Compound & Case & Functional & Remark & Result \\
\hline
free pair of neutral sulfur and iodine atoms & lowest electronic state found, relative to the separated-atom limit & scalar-relativistic PBE0 & not checked against measurements & pair potential V(r) at r = 1.2 Å 71.04 eV; pair potential V(r) at r = 1.3 Å 47.09 eV; pair potential V(r) at r = 1.4 Å 30.24 eV; pair potential V(r) at r = 1.5 Å 18.61 eV; pair potential V(r) at r = 1.6 Å 10.75 eV; pair potential V(r) at r = 1.8 Å 2.115 eV \\
free pair of neutral boron and phosphorus atoms & lowest electronic state found, relative to the separated-atom limit & scalar-relativistic MP2 & not checked against measurements & pair potential V(r) at r = 1.4 Å -1.011 eV; pair potential V(r) at r = 1.5 Å -2.093 eV \\
free pair of neutral cobalt and silver atoms & lowest electronic state found, relative to the separated-atom limit & scalar-relativistic r²SCAN & not checked against measurements; r2SCAN's free Co atom has a configuration that isn't the lowest in CCSD(T) & pair potential V(r) at r = 1.6 Å 7.967 eV; pair potential V(r) at r = 1.8 Å 1.879 eV; pair potential V(r) at r = 2 Å -0.603 eV; pair potential V(r) at r = 2.2 Å -1.497 eV \\
free pair of neutral neon and potassium atoms & lowest electronic state found, relative to the separated-atom limit & scalar-relativistic r²SCAN & not checked against measurements & pair potential V(r) at r = 1.5 Å 8.260 eV; pair potential V(r) at r = 1.6 Å 5.538 eV; pair potential V(r) at r = 1.8 Å 2.437 eV; pair potential V(r) at r = 2 Å 1.059 eV; pair potential V(r) at r = 2.2 Å 0.465 eV; pair potential V(r) at r = 2.4 Å 0.215 eV \\
an isolated pair of neutral C and Lu atoms & lowest electronic state found, relative to the separate atoms & scalar-relativistic PBE0 & not checked against measurements & pair potential V(r) at r = 1.1 Å 22.16 eV; pair potential V(r) at r = 1.2 Å 12.40 eV; pair potential V(r) at r = 1.3 Å 6.346 eV; pair potential V(r) at r = 1.4 Å 2.578 eV; pair potential V(r) at r = 1.5 Å 0.160 eV; pair potential V(r) at r = 1.6 Å -1.356 eV \\
an isolated pair of neutral Ba and Ta atoms & lowest electronic state found, relative to the separate atoms & scalar-relativistic PBE0 & not checked against measurements & pair potential V(r) at r = 0.9 Å 491.1 eV; pair potential V(r) at r = 1 Å 313.5 eV; pair potential V(r) at r = 1.1 Å 203.1 eV \\
free pair of neutral sulfur and calcium atoms & lowest electronic state found, relative to the separated-atom limit & scalar-relativistic r²SCAN & not checked against measurements & pair potential V(r) at r = 0.15 Å 11145.0 eV; pair potential V(r) at r = 0.2 Å 6394.2 eV; pair potential V(r) at r = 0.25 Å 4072.0 eV; pair potential V(r) at r = 0.3 Å 2802.9 eV; pair potential V(r) at r = 0.35 Å 1929.4 eV; pair potential V(r) at r = 0.4 Å 1363.7 eV \\
an isolated pair of neutral In and Ba atoms & lowest electronic state found, relative to the separate atoms & scalar-relativistic PBE0 & not checked against measurements & pair potential V(r) at r = 0.8 Å 755.4 eV; pair potential V(r) at r = 0.9 Å 478.0 eV; pair potential V(r) at r = 1 Å 304.5 eV; pair potential V(r) at r = 1.1 Å 198.1 eV; pair potential V(r) at r = 1.2 Å 132.6 eV; pair potential V(r) at r = 1.3 Å 90.95 eV \\
free pair of neutral chromium and technetium atoms & lowest electronic state found, relative to the separated-atom limit & scalar-relativistic MP2 & not checked against measurements & pair potential V(r) at r = 0.3 Å 6933.1 eV; pair potential V(r) at r = 0.35 Å 4625.6 eV; pair potential V(r) at r = 0.4 Å 3222.8 eV; pair potential V(r) at r = 0.45 Å 2313.0 eV; pair potential V(r) at r = 0.5 Å 1694.8 eV; pair potential V(r) at r = 0.6 Å 957.9 eV \\
an isolated pair of neutral Ca and Sn atoms & lowest electronic state found, relative to the separate atoms & scalar-relativistic MP2 & not checked against measurements & pair potential V(r) at r = 1.3 Å 52.45 eV; pair potential V(r) at r = 1.4 Å 36.05 eV; pair potential V(r) at r = 1.5 Å 24.89 eV; pair potential V(r) at r = 1.6 Å 17.32 eV; pair potential V(r) at r = 1.8 Å 8.633 eV; pair potential V(r) at r = 2 Å 4.501 eV \\
an isolated pair of neutral Fe and Pb atoms & lowest electronic state found, relative to the separate atoms & scalar-relativistic CCSD(T) & not checked against measurements; lacks spin-orbit coupling, which matters here & pair potential V(r) at r = 1.1 Å 125.8 eV; pair potential V(r) at r = 1.2 Å 82.92 eV; pair potential V(r) at r = 1.8 Å 5.526 eV; pair potential V(r) at r = 2 Å 1.249 eV; pair potential V(r) at r = 2.2 Å -0.476 eV; pair potential V(r) at r = 2.4 Å -1.061 eV \\
free pair of neutral cobalt and lutetium atoms & lowest electronic state found, relative to the separated-atom limit & scalar-relativistic LDA & not checked against measurements & pair potential V(r) at r = 1.3 Å 18.93 eV; pair potential V(r) at r = 1.4 Å 8.252 eV; pair potential V(r) at r = 1.5 Å 2.034 eV; pair potential V(r) at r = 1.6 Å -1.469 eV; pair potential V(r) at r = 1.8 Å -4.254 eV; pair potential V(r) at r = 2 Å -4.596 eV \\